DFT results

Mn$_5$FeGe$_2$ (space group Amm2) by PET-OMat-S (machine-learned potential) => formation energy -0.09 eV/atom